Simulation summary

r2SCAN+U run on tetragonal CuMgF4 in No. 140 finished: average Bader volume of Cu = 9.2 Å3, average Bader volume of Mg = 4.8 Å3, average Bader volume of F = 12.1 Å3
r2SCAN+rVV10 run on rhombohedral LaAc3S6 in No. 148 finished: average Bader volume of La = 21.2 Å3, average Bader volume of Ac = 26.4 Å3, average Bader volume of S = 37.2 Å3
DFT-r2SCAN run on Ba2LuIrO6 in Fm-3m finished: average Bader volume of Ba = 22.0 Å3, average Bader volume of Lu = 11.2 Å3, average Bader volume of Ir = 11.0 Å3, average Bader volume of O = 12.7 Å3
DFT-r2SCAN run on cubic Y2AgGa in No. 225 finished: average Bader volume of Y = 17.1 Å3, average Bader volume of Ag = 28.9 Å3, average Bader volume of Ga = 30.7 Å3
DFT-r2SCAN run on tetragonal Mn4Co3Ni in No. 139 finished: average Bader volume of Mn = 10.7 Å3, average Bader volume of Co = 12.6 Å3, average Bader volume of Ni = 13.0 Å3
r2SCAN+rVV10 run on monoclinic C7H9FO2 in No. 15 finished: average Bader volume of C = 9.6 Å3, average Bader volume of H = 5.9 Å3, average Bader volume of O = 15.5 Å3, average Bader volume of F = 14.3 Å3
DFT-r2SCAN run on LuAlSi in Cmcm finished: average Bader volume of Lu = 15.2 Å3, average Bader volume of Al = 12.5 Å3, average Bader volume of Si = 27.4 Å3
r2SCAN+U run on orthorhombic CuRhO3 in No. 65 finished: average Bader volume of Cu = 9.9 Å3, average Bader volume of Rh = 11.2 Å3, average Bader volume of O = 10.3 Å3
r2SCAN+U run on orthorhombic TiWO4 in No. 65 finished: average Bader volume of Ti = 6.9 Å3, average Bader volume of W = 10.8 Å3, average Bader volume of O = 12.2 Å3
DFT-r2SCAN run on tetragonal Hf2MnAl in No. 123 finished: average Bader volume of Hf = 15.6 Å3, average Bader volume of Mn = 17.4 Å3, average Bader volume of Al = 19.6 Å3
r2SCAN+rVV10 run on CsAg2Cl3 in Immm finished: average Bader volume of Cs = 36.9 Å3, average Bader volume of Ag = 21.6 Å3, average Bader volume of Cl = 28.3 Å3
DFT-r2SCAN run on cubic Ra2LaIrO6 in No. 225 finished: average Bader volume of Ra = 26.4 Å3, average Bader volume of La = 17.3 Å3, average Bader volume of Ir = 11.1 Å3, average Bader volume of O = 13.5 Å3
r2SCAN+rVV10 run on C14H14ClN in P-1 finished: average Bader volume of C = 9.3 Å3, average Bader volume of H = 6.5 Å3, average Bader volume of N = 15.6 Å3, average Bader volume of Cl = 30.0 Å3
DFT-r2SCAN run on tetragonal V5MoRu4 in No. 123 finished: average Bader volume of V = 9.5 Å3, average Bader volume of Mo = 16.8 Å3, average Bader volume of Ru = 17.8 Å3
DFT-r2SCAN run on Sc4PTeSe2 in P2/m finished: average Bader volume of Sc = 11.5 Å3, average Bader volume of P = 28.8 Å3, average Bader volume of Te = 34.8 Å3, average Bader volume of Se = 30.3 Å3
DFT-r2SCAN run on Ti13Sn3 in Amm2 finished: average Bader volume of Ti = 15.4 Å3, average Bader volume of Sn = 28.4 Å3